Calculated properties

Calculations on Li₅Ag₃Be₄F₁₆·4H₂O (space group P1) with DFT (r2SCAN) yield an E_form of -2.3 eV/atom.
With r²SCAN+rVV10, we obtain for Co₃O₅C (space group Amm2) an E_form of -1.1 eV/atom.
With DFT (r2SCAN), we obtain for DyCa₃S₄ (space group Pmmm) an E_form of -2.4 eV/atom.
With DFT (r2SCAN), we obtain for CoBa₂KN₃ (space group P2₁/m) an E_form of -0.4 eV/atom.
With DFT (r2SCAN), we obtain for NaZn2Ta2F15 (space group P2/c) an E_form of -3.2 eV/atom.
Calculations on ZnPbLi₂S₄ (space group I4̄) with r²SCAN+rVV10 yield an E_form of -0.9 eV/atom.
Calculations on RbGa2Al5O2N6 (space group Cmc21) with r²SCAN+rVV10 yield an E_form of -1.7 eV/atom.
Calculations on SmRuGe (space group P4/nmm) with DFT (r2SCAN) yield an E_form of -0.8 eV/atom.